Simulation summary

the O interstitial solute at the 22° (10 -9 -1 7)/(5 -11 6 7) asymmetric GB in hcp-Ru (MLIP stability rank 85/136 (rank 1 most stable), solute coverage 0.84 atoms/nm²) was studied in RPBE (remark: not checked against measurements), where its ΔE_seg (reference: solute at its most stable site in bulk Ru, negative = favourable) equals -0.88 eV.